{"compound": "monoclinic hafnium oxide", "space_group": "P2_1/c, monoclinic", "system": "indium-hydrogen pair (In_Hf–H_i), most stable configuration of each charge state", "method": "DD-r2SCAN", "remark": "not checked against measurements", "V_rel (q = 0) [Å3]": 3.7, "slope of the defect formation energy versus biaxial strain in the (001) plane (tensile positive) for charge state 0 [meV/%]": -80, "dE_f/dε (uniaxial stress ∥ [100], tensile ε > 0, q = 0) [meV/%]": -33}
{"compound": "reaction W(C6H6)2(g) + 12 N2O(g) → W(s) + C6H6(g) + 6 CO2(g) + 3 H2(g) + 12 N2(g)", "method": "optB88-vdW//rev-vdW-DF2", "remark": "this method missed its lab check, putting depositions too far uphill", "ΔE_rxn (electronic) [eV]": -30.62, "Gibbs reaction energy at 200 °C, all gases at 1 bar each [eV]": -37.80, "Gibbs reaction energy at 300 °C, all gases at 1 bar each [eV]": -39.09, "Gibbs reaction energy at 400 °C, all gases at 1 bar each [eV]": -40.40}
{"compound": "the gas-phase oxidative addition Ru(CH2CHCHCH2)(CO)2 + CH3CH2I → Ru(CH2CHCHCH2)(C2H5)I(CO)2", "method": "transition-state theory with Eckart tunneling on ωB97M-V//ωB97X-D3(BJ)", "remark": "this method missed its lab check on rates; may be far slower at low pressure; backside and radical paths weren't searched", "log10 of the bimolecular rate constant in cm³/(molecule·s) at 100 °C (high-pressure limit)": -24.8, "log10 of the bimolecular rate constant in cm³/(molecule·s) at 200 °C (high-pressure limit)": -22.9, "log10 of the bimolecular rate constant in cm³/(molecule·s) at 300 °C (high-pressure limit)": -21.6, "log10 of the bimolecular rate constant in cm³/(molecule·s) at 400 °C (high-pressure limit)": -20.7}
{"compound": "amorphous indium gallium zinc oxide with an atomic ratio of In:Ga:Zn = 3:1:1", "system": "O atom (bonded to 2 In and 1 Ga; 3.14 Å from the defect) at an O vacancy (charge 0; the missing O was bonded to 3 In; nearest metals In at 1.7 Å, In at 1.9 Å, In at 2.0 Å, In at 3.6 Å and Zn at 3.7 Å)", "method": "r2SCAN", "remark": "such values missed their lab check; a learned potential made the glass", "NQCC C_Q for ¹⁷O [MHz]": 4.62, "asymmetry parameter of the nuclear quadrupole interaction": 0.69}